DFT results

Within r2SCAN, alpha-VIr(1 0 0) (Cmmm) (terminated by half a plane of Ir over V) is found to have an outward relaxation of surface Ir atoms relative to the slab center of -0.19 Å.

CaGe(PO4)2(3 1 1) (C2/c) (terminated by O over half a plane of O and O) was studied in r2SCAN, where its outward relaxation of surface O atoms relative to the slab center equals 0.00 Å.